Computed values

compound; space group; case; measured; method; remark; defect formation energy [eV]
Cu5 Sc1; F4̄3m; neutral vacant Cu site (16-fold site), supercell of 48 atoms, under copper-rich conditions; -; PBEsol; doubtful: a label or description may not fit the structure that was computed; 1.41
HfTiSi4; F222; neutral Si vacancy (14-fold site), 36-atom cell, from the pure elements; -; r2SCAN; -; 2.14
Sc3Rh2PdGa3; P31m; neutral Ga vacancy, 27-atom cell, from the pure elements; -; r2SCAN; -; 1.98
Ge4 Si3; I4̄m2; neutral Ge on the Si site (site 2 of 3), supercell of 70 atoms, under silicon-rich conditions; -; PBEsol; -; -0.03
ordered In₀.₇₅Ga₀.₂₅Te₀.₅Se₀.₅; R3m; neutral vacant Te site (site 1 of 2), pure-element reservoirs, 32-atom supercell; -; HSE06+D3(BJ); doubtful: it includes the strain energy of another functional's geometry; 2.31
Rh; Fm-3m; neutral Rh vacancy, 27-atom cell, from the pure elements; Rh (Fm-3m): vacancy formation energy = 1.71 eV; PBEsol; -; 2.38
Co2 Cr1 Ti1; P4/mmm; neutral Cr on the Ti site, pure-element reservoirs, 32-atom supercell; -; r2SCAN; doubtful; 1.77
Ti4SnTe8; I-4m2; neutral Te-on-Ti antisite, 26-atom cell, from the pure elements; -; PBEsol; -; 2.50